Computed values

RbMnThS$_{4}$ (P$\bar{1}$, #2)
functional: r2SCAN+rVV10 shifted to the HSE06 gap
refractive index extrapolated to infinite wavelength: 2.56
electronic part of the relative permittivity (ε$_{el}$): 6.53
n at 589 nm: 3.02
long-wavelength birefringence: 0.429
Δn at 589 nm: 1.217
energy at which direct absorption first reaches 1 per micrometre: 1.23 eV

Hf$_{2}$ON$_{2}$ (P1, #1)
functional: r2SCAN shifted to the HSE06 gap
refractive index extrapolated to infinite wavelength: 2.65
electronic part of the relative permittivity (ε$_{el}$): 7.04
n at 589 nm: 2.85
long-wavelength birefringence: 0.192
Δn at 589 nm: 0.362
energy at which direct absorption first reaches 1 per micrometre: 2.36 eV

Sr2OsO6 (P21/c)
functional: r2SCAN shifted to the HSE06 gap
refractive index extrapolated to infinite wavelength: 2.31
electronic part of the relative permittivity (ε$_{el}$): 5.35
n at 589 nm: 2.57
long-wavelength birefringence: 0.035
Δn at 589 nm: 0.045
energy at which direct absorption first reaches 1 per micrometre: 2.66 eV

C$_{14}$H$_{9}$N$_{3}$O$_{3}$ (P2$_{1}$, #4)
functional: r2SCAN+rVV10 shifted to the HSE06 gap
refractive index extrapolated to infinite wavelength: 1.87
electronic part of the relative permittivity (ε$_{el}$): 3.51
n at 589 nm: 1.95
long-wavelength birefringence: 0.210
Δn at 589 nm: 0.221
ν$_{d}$: 13

Na$_{2}$V$_{3}$O$_{5}$(PO$_{4}$)$_{2}$ (Pccn, #56)
functional: r2SCAN+U shifted to the HSE06 gap
refractive index extrapolated to infinite wavelength: 1.92
electronic part of the relative permittivity (ε$_{el}$): 3.70
n at 589 nm: 2.09
long-wavelength birefringence: 0.204
Δn at 589 nm: 0.376
energy at which direct absorption first reaches 1 per micrometre: 2.55 eV

Na2Np2VS6 (C2/m)
functional: r2SCAN shifted to the HSE06 gap
refractive index extrapolated to infinite wavelength: 2.55
electronic part of the relative permittivity (ε$_{el}$): 6.50
n at 589 nm: 3.06
long-wavelength birefringence: 0.551
Δn at 589 nm: 1.234
energy at which direct absorption first reaches 1 per micrometre: 1.51 eV

Na3Ba3Sb2As (P-62m)
functional: r2SCAN+rVV10 shifted to the HSE06 gap
refractive index extrapolated to infinite wavelength: 2.87
electronic part of the relative permittivity (ε$_{el}$): 8.24
n at 589 nm: 3.60
long-wavelength birefringence: 0.025
Δn at 589 nm: 0.406
energy at which direct absorption first reaches 1 per micrometre: 1.46 eV

Fr3VOF5 (I4mm)
functional: r2SCAN+U shifted to the HSE06 gap
refractive index extrapolated to infinite wavelength: 1.61
electronic part of the relative permittivity (ε$_{el}$): 2.60
n at 589 nm: 1.63
long-wavelength birefringence: 0.104
Δn at 589 nm: 0.113
ν$_{d}$: 60